With DFT-r2SCAN, we obtain for Ir_Mg in Mg2N3P in Cmc21, no. 36 (substitution level 1/12) a substitution energy of 5.68 eV. Calculations on Zr_Hf in Al8CoHf2 in P4/mmm, no. 123 (substitution level 1/8) with vdW-DF-cx (remark: doubtful: it includes the strain energy of another functional's geometry) yield a substitution energy of -0.41 eV.